{"compound": "triclinic CdHg3Mg2O6", "space_group": "P1, No. 1", "method": "MACE-MPA-0 (machine-learned potential)", "formation energy per atom [eV per atom]": -1.28}
{"compound": "cubic BNbO4", "space_group": "F-43m, No. 216", "method": "DFT-LDA", "remark": "doubtful: it includes the strain energy of another functional's geometry", "formation energy per atom [eV per atom]": -2.69}
{"compound": "rhombohedral MgHg2ZnTe4", "space_group": "R3m, No. 160", "method": "PET-MAD-S 1.6 (machine-learned potential)", "formation energy per atom [eV per atom]": -0.51}
{"compound": "tetragonal LaY4Au5", "space_group": "P4/mmm, No. 123", "method": "r2SCAN meta-GGA", "formation energy per atom [eV per atom]": -0.92}